First-principles data

Formula	Symmetry	Theory	Result
GaSe, doped with 10^18.5 cm⁻³ Zn, grown at 900 °C with anion share 0.85	-	r²SCAN	log10 of the holes per cm³ 17.67; log10 of the compensating charge per cm³ 15.06; log10 of the solubility per cm³ 18.68; supersaturation -0.0718 eV
HfTiO4	No. 35	r2SCAN meta-GGA	net moment 0.0 μB/atom
Na2CoIrS4	No. 164	r²SCAN+rVV10	net moment 0.0 μB/atom
NiTaS4	No. 11	a learned potential, which relaxed it where DFT didn't	volume, as a learned potential alone relaxes it 18.45 Å³ per atom; formation energy, as a learned potential alone relaxes it -0.716 eV per atom; energy above rivals, as a learned potential alone relaxes it 118 meV per atom